r2SCAN+U run on NbVO₄ (I4₁md) finished: closest Nb–O contact distance = 1.93 Å, closest V–O contact distance = 1.98 Å